First-principles data

formula & case & theory & remark & forward activation barrier from the adsorbed reactant [eV] \\
\hline
the reaction hfac* → CHC(CF3)O* + CF3CO* on Rh(100) & hfac: hexafluoroacetylacetonate & rev-vdW-DF2 & this method missed its lab check & 0.60 \\